{"formula": "c-indium sesquioxide", "case": "cobalt on the indium site (Co(In)), charge -1, spin 3/2, on the In site with 6 O at a mean 2.19 Å, about C2 symmetry, nucleus: In with 6 O at 2.16 to 2.21 Å, 3.78 Å from the atom with the most spin, mean of 2 alike", "xc": "PBEsol on HSE06 geometries", "remark": "rough, as it's sensitive to the k-mesh; the isotropic part lacks core polarization", "isotropic hyperfine coupling constant a_iso for ¹¹⁵In [MHz]": 4.20, "anisotropic ¹¹⁵In hyperfine interaction constant b (A∥ = a + 2b) [MHz]": 0.79}